## gas-phase dissociative electron attachment e⁻ + Zn(OSiMe3)2 → Zn(OSiMe3) + OSiMe3⁻
r²SCAN-D4//ωB97X-D3(BJ) results
remark: not checked against measurements
reaction threshold energy from thermochemistry at 0 K: 1.48 eV

## gas-phase dissociative electron attachment e⁻ + SnMeCl3 → SnMeCl2⁻ + Cl
r²SCAN-D4//ωB97X-D3(BJ) results
remark: not checked against measurements
reaction threshold energy from thermochemistry at 0 K: 0.70 eV

## gas-phase dissociative electron attachment e⁻ + AlH(NMe2) → AlH + NMe2⁻
CCSD(T)//ωB97X-D3(BJ) results
remark: not checked against measurements
reaction threshold energy from thermochemistry at 0 K: 2.00 eV

## I⁻ + SiH2⁺ ion-pair channel of gas-phase SiH2I under electron impact
r²SCAN-D4//ωB97X-D3(BJ) results
remark: not checked against measurements
reaction threshold energy from thermochemistry at 0 K: 8.51 eV

## gas-phase electron-impact dissociative ionization e + SiHI2 → SiI2⁺ + H + 2e
PBE0-D3(BJ)//ωB97X-D3(BJ) results
remark: not checked against measurements
reaction threshold energy from thermochemistry at 0 K: 10.73 eV

## gas-phase dissociative electron attachment e⁻ + MoO2Cl(OMe) → MoO2Cl + OCH3⁻
ωB97M-V//ωB97X-D3(BJ) results
remark: not checked against measurements
reaction threshold energy from thermochemistry at 0 K: 2.58 eV

## Br⁻ + SnCl2Br⁺ ion-pair channel of gas-phase SnCl2Br2 under electron impact
r²SCAN-D4//ωB97X-D3(BJ) results
remark: not checked against measurements
reaction threshold energy from thermochemistry at 0 K: 8.23 eV

## RuF(CO)2⁻ + F dissociation channel of electron attachment to an isolated RuF2(CO)2 molecule
PBE0-D3(BJ)//ωB97X-D3(BJ) results
remark: not checked against measurements; a ground state's spin is unsure
reaction threshold energy from thermochemistry at 0 K: 0.74 eV